crystal, symmetry, case, functional, surface energy of the most stable facet and termination in the Zr-rich limit [J m⁻²]
Zr₅CuBi₃, P6₃/mcm, rich: Zr, r2SCAN+rVV10, 1.27